Calculated properties

When Co3NiPt4 intermetallic (space group P4mm) is calculated with r2SCAN, the shear modulus is 95 GPa and the Young's modulus is 252 GPa.